Calculated properties

Formula	Space group	System	Theory	Remark	Result
gas-phase dissociation Nb(NtBu)Br2⁺ → Nb(NtBu)Br⁺ + Br	-	-	ωB97M-V//ωB97X-D3(BJ)	not checked against measurements	dissociation energy D_0 3.43 eV
O-site vacancy in 1:5 In:Ga amorphous oxide (cation atomic ratio)	-	-	HSE06 (relaxed in HSE06)	a learned potential made the glass; not checked against measurements	SD across samples of the long-range migration barrier (from the deepest site), charge +2 0.24 eV
amorphous InGaZnO$_{4}$ quenched at 3 K/ps	-	Zn atom (bonded to 4 O; 3.82 Å from the defect) (the lower in coupling of 2 such) at an O vacancy holding two H (charge 0; as two H on metals; the missing O was bonded to 2 In, 1 Ga and 1 Zn; nearest metals Ga at 1.7 Å, Zn at 2.0 Å, In at 2.2 Å, In at 2.6 Å and Zn at 3.3 Å)	r2SCAN	such values missed their lab check; a learned potential made the glass	C_Q(⁶⁷Zn) -16.1 MHz; electric-field-gradient (EFG) asymmetry η 0.53
gaseous Si(OH)(OMe)3	-	name: hydroxytrimethoxysilane	ωB97M-V without VV10//ωB97X-D3(BJ)	-	electric dipole moment 0.33 D
the gas-phase dissociative electron attachment e⁻ + SiCl3(NSi2H6) → SiCl2(NSi2H6)⁻ + Cl	-	-	CCSD(T)//ωB97X-D3(BJ)	not checked against measurements	thermochemical threshold E$_{th}$(0 K) 2.13 eV
NbO$_{2}$ + Cl⁺ + 2e⁻ channel in the electron ionization of gas-phase NbO$_{2}$Cl	-	-	CCSD(T)//ωB97X-D3(BJ)	not checked against measurements; some of this molecule's thresholds have a large triples correction	thermochemical threshold E$_{th}$(0 K) 17.58 eV
Ru	P63/mmc	under a constant hydrostatic pressure of 8 GPa, in tension along [0001], other stresses relaxed, stress and strain counted from the hydrostatic state	PBEsol	-	true stress at 1% tensile strain 6.40 GPa; true stress at 2.5% tensile strain 15.5 GPa; true stress at 5% tensile strain 29.0 GPa; true stress at 7.5% tensile strain 40.4 GPa
the gas-phase dissociative electron attachment e⁻ + EtC≡CEt → CH3CH2CC⁻ + C2H5	-	parent molecule: 3-hexyne	B2GP-PLYP-D3(BJ)//ωB97X-D3(BJ)	not checked against measurements	thermochemical threshold E$_{th}$(0 K) 2.51 eV
a-In–Ga–Zn–O with cation ratio In:Ga:Zn = 1:1:2	-	O atom (bonded to 1 In and 2 Zn at 1.94 to 2.04 Å), quenched structure 1, no defects	r2SCAN	such values missed their lab check; a learned potential made the glass; the sign means little, as η is near 1	¹⁷O quadrupole coupling constant (C_Q) -4.92 MHz; electric-field-gradient (EFG) asymmetry η 0.91
clean (0001)-oriented α-Al$_{2}$O$_{3}$ surface	-	surface Al atom (bonded to 6 O; 0.7 Å below the adsorbate-free surface's top heavy atom) beside reacted SiH3Cl (split into SiH3 (on O) and Cl (on Al)), coverage = 0.73/nm2	PBEsol ΔSCF on r2SCAN+rVV10 geometries	its lab check passed, but had no case like this; its calibration, in a metal, may not carry over; other products may be lower	Al 2p3/2 core ionization energy (relative to the vacuum level of the surface with no adsorbate, calibrated using one experimental peak) 78.55 eV
bare (110) face of tungsten	-	reaction Si2Cl6 → Si2Cl5* + Cl*, 1.13 nm² supercell	r2SCAN+rVV10	not checked against measurements	reaction energy to the adsorbed products, relative to the separated reactants -3.98 eV
interstitial H near the interface of SiO2 on Si0.75Ge0.25(001) strained to Si	-	2.0 Å into the amorphous SiO2 from interface 2, bonded to 1 O at charge +1, bonded to 1 H at charge -1	HSE06	one site in one model; the defect moves or rebonds away from this site; its depth differs with its charge; this method missed its lab check; includes rebonding	ΔQ (+1/-1) 5.2 amu^½ Å
diffusion of the Si self-interstitial along the metastable form of the coincidence interface of Si-terminated NiSi2(111) with N-terminated TiN(111)	-	domain-matched at 7:12 surface unit cells, 10.9° twist, TiN carrying strains of -2.8% and -2.8%	r2SCAN	this method missed its lab check; an idealized interface; a path might leave an antisite behind; the defect's lowest form includes an antisite, and might come apart; the clean interface may be only metastable	lowest-direction migration energy relative to bulk 0.28 eV; migration barrier in the easiest direction minus the bulk's, plus the segregation energy -3.88 eV
bare Cu(111)	-	reaction C4H4N* + H2 → pyrrole + H* at a full inhibitor layer of pyrrole (bound by pyrrole → C4H4N* + ½ H2; 4.0 per nm²), 1.48 nm² cell, gas at 10 Pa	transition-state theory on optB88-vdW//r2SCAN+rVV10	r2SCAN+rVV10 missed its lab check on layers' densities and losses	Arrhenius activation energy referenced to the adsorbed state at 250 °C 0.90 eV; log10 of the forward rate constant from the adsorbed state (s⁻¹) at 250 °C 1.0; common logarithm of the rate coefficient for the reverse process (per second) at 250 °C 0.4; E$_{a}$ for desorption of the gaseous product (Arrhenius, 250 °C) 0.84 eV; log10 of the desorption rate constant of the gaseous product in s⁻¹ at 250 °C 9.0; log10 of the probability of reaction per gas-surface collision at 250 °C -10.9
a shorted capacitor of monoclinic (P21/c) ZrO2 (001) between W(110) electrodes	-	8 cation planes thick, clamped to the polar phase's lattice, twofold axis a along the polar phase's long axis, bcc W strained to fit the film, abrupt single-domain model	LDA on r2SCAN+rVV10 geometries	the same calculation in HSE06 missed its lab check	average electron Schottky barrier of the top and bottom interfaces 0.62 eV; hole Schottky barrier φ$_{p}$ (top and bottom interface average) 2.97 eV
Ta single atom on defective free-standing 1H-MoSe$_{2}$ monolayer with one missing Mo atom	-	-	rev-vdW-DF2 on r2SCAN+rVV10 geometries	the same calculation in r2SCAN+rVV10 missed its lab check	E$_{ads}$ at the most favorable site, referenced to the isolated atom, positive for binding 14.28 eV; ΔE at the most stable site, relative to an adatom on the defect-free sheet -11.95 eV
the reaction SiClF3* → SiClF2* + F* on Si-terminated Mo3Si(110)	-	-	harmonic transition-state theory on RPBE//rev-vdW-DF2	-	log10 of the backward rate constant in site⁻¹ s⁻¹ at 300 °C and unit coverages -0.8; log10 of the reactive uptake coefficient per gas-surface collision at T = 300 °C -14.7
aqueous Si–O cleavage intermediate of Si(OH)$_{2}$F-OSi(OH)$_{3}$ (cluster model for SiO$_{2}$) with OH⁻ as the attacking species	-	no further explicit waters, etchant at 1 mol/L, associative path; at this point: adduct	ωB97M-V/SMD//B3LYP-D4	-	Si(central)–O(leaving) Wiberg index 0.53; IAO charge on the central Si atom 1.91 e; IAO charge on the leaving O -1.06 e
wz-AlN:Mg,Si with 8.33% Mg and 8.33% Si as percentages of all cation sites	-	film orientation (0001), -3% biaxial strain, single quasi-random Al$_{40}$Mg$_{4}$Si$_{4}$N$_{48}$ supercell, mono-domain	PBEsol	not checked against measurements	piezoelectric stress coefficient e$_{33}$ 1.04 C/m2; piezoelectric stress coefficient e$_{31}$ -0.80 C/m2; piezoelectric stress coefficient e$_{15}$ -0.57 C/m2; e31,f piezoelectric coefficient of a substrate-clamped film -1.07 C/m2
wurtzite ZnO (0001) slab model (space group P63mc, 4 cation layers, no substrate)	-	2×2 cell, with 1 × (O²⁻ added on the positive face and O²⁻ taken off on the negative face) per 36 Å² cell	PBEsol on r2SCAN+rVV10 geometries	not checked against measurements; rough, as the bare film leaves this phase	energy change relative to the bare film per pair of surface charges added (negative = favorable) 1.405 eV
CuCl(110)	-	reaction Cu(CNCH3)* + CNCH3(g) → Cu(CNCH3)2* at a top Cu atom (originally bonded to 3 Cl), 1.60 nm² cell	RPBE//r2SCAN+rVV10	not checked against measurements; the whole slab distorted, so it may not be the real surface	ligand-uptake reaction energy -0.50 eV
wurtzite Al0.67Sc0.33N with La on 16.7% of the cation sites	-	(0001) film at 0% biaxial strain, one quasi-random Al24Sc16La8N48 cell	PBEsol	not checked against measurements	unit-cell parameter a 3.419 angstrom; lattice constant c 5.129 angstrom
elementary step HfCl$_{2}$* → HfCl* + Cl* at the Hf/N-terminated (100) surface of HfN	-	-	harmonic transition-state theory on RPBE//rev-vdW-DF2	the program warned about an electronic state	log10 of the backward rate constant in site⁻¹ s⁻¹ at 300 °C and unit coverages 7.8
hydroxylated monoclinic HfO2(-111), with 2.3 terminal OH and 2.3 bridging OH per nm²	-	surface O atom (bonded to 3 Hf, and to Hf of the adsorbate; 1.0 Å below the adsorbate-free surface's top heavy atom) beside the adsorbed product of the step O-H* + HfI4 → O-HfI3* + HI, coverage 0.76 per nm²	PBEsol ΔSCF on r2SCAN+rVV10 geometries	its lab check passed, but had no case like this; the product may have lower forms	O 1s core ionization energy (relative to the vacuum level of the surface with no adsorbate, calibrated using one experimental peak) 535.47 eV; ΔE$_{B}$(O 1s) relative to the substrate line 0.13 eV
RhNb	P2/m	-	HSE06	not checked against measurements; the lattice has imaginary phonons at 295 K in one or more functionals; this method has a lower state, which isn't used	Sharvin conductance per unit area through the (111) plane 1.00 ×10¹⁵ S/m²; mean ballistic G/A, averaged over all planes 0.933 ×10¹⁵ S/m²
amorphous In-Ga-Zn oxide (In:Ga:Zn = 5:1:6)	-	O vacancy (charge +1; the missing O was bonded to 1 In, 1 Ga and 1 Zn; nearest metals Zn at 1.7 Å, Ga at 1.9 Å, In at 2.7 Å, Zn at 3.3 Å and Zn at 3.3 Å)	r2SCAN	not checked against measurements; a learned potential made the glass; it may ionize in a larger cell; this form is never the stable one in HSE06	RMS field spread σ$_{B}$ of the whole In, Ga and H EPR hyperfine pattern about its center of gravity 61.2 mT; standard deviation of the full EPR spectrum due to In, Ga and H hyperfine splittings excluding the largest-contributing nucleus 18.7 mT; normalized participation ratio of the spin density (~160-atom cell) 0.056
CH$_{3}$CH$_{2}$I adsorbed on (CH$_{3}$)$_{3}$CN-precovered Mo(110) with 2.9 (CH$_{3}$)$_{3}$CN per nm²	-	surface cell area 1.75 nm²	rev-vdW-DF2	this method missed its lab check on clean surfaces; the clean surface's cell may differ in width	E$_{ads}$ − E$_{ads}$(clean surface), positive if weaker 0.42 eV
V_O with 2 added H near the a-HfO$_{2}$/a-In$_{3}$GaZn$_{2}$O$_{8}$ interface	-	z = 0.0 Å into amorphous HfO$_{2}$, with z = 0 at interface 2	HISS	one site in one model; the glass itself may hold the carrier; the passivant doesn't stay bonded at the defect; a nearby site is lower; a lower state of another sort isn't counted; includes a wider rearrangement of the stack; the same calculation in HSE06 missed its lab check	(+4/+2) charge transition level above the VBM of amorphous In$_{3}$GaZn$_{2}$O$_{8}$ 2.87 eV
non-crystalline Zr$_{2}$Al$_{2}$O$_{7}$	-	reaction Al-O + HF → Al-F + H-O of one molecule with one Al-O bond, attack at Al with 5 O nearest neighbors, breaking a typical 1.78 Å bond to O, which has 2 Al and 1 Zr neighbors and bond angles of 95° and 136° with that bond	PBE0-D3(BJ) on r2SCAN+rVV10 geometries	the same calculation in r2SCAN+rVV10 missed its lab check on reaction energies; a learned potential made the glass; other bonds change too; the search is unsure in glasses with a metal; the molecule falls apart with no barrier; the attacked bond doesn't fully break; includes a lasting rearrangement of the glass	net reaction energy E$_{rxn}$ (reference: molecule in vacuum and empty glass matrix, negative values favorable) -0.33 eV
wurtzite Al0.75Sc0.25N with Hf on 2.08% of the cation sites and C on 2.08% of the anion sites	-	stress-free, one quasi-random Al35Sc12HfCN47 cell	r2SCAN+rVV10	-	average effective coordination number of Al 4.0; average bond length of Al 1.906 angstrom; average effective coordination number of Sc 4.0; average bond length of Sc 2.076 angstrom; average effective coordination number of Hf 4.0; average bond length of Hf 2.051 angstrom
Al$_{3}$YN$_{4}$	Cm	substitutional hafnium impurity at the yttrium site, chemically ordered alloy	r2SCAN	this charge state isn't settled	minimum Hf–N interatomic distance in charge state 0 2.03 angstrom; off-center distance of the Hf dopant, charge state 0 0.13 angstrom
single Al atom on suspended single-layer 1T-ZrS$_{2}$ with one V_S in the top face	-	-	r2SCAN+rVV10	this method missed its lab check	E$_{ads}$ at the most favorable site, referenced to the isolated atom, positive for binding 2.83 eV; saddle-point energy for passing through, measured from the free-atom limit -0.88 eV; energy relative to bulk Al at its deepest site 0.91 eV; energy change on moving one Al atom from the bulk to the transition state for crossing the sheet 2.86 eV; ΔE at the most stable site, relative to an adatom on the defect-free sheet -0.33 eV; transition-state energy of through-layer migration, adatom on the pristine layer as reference 1.62 eV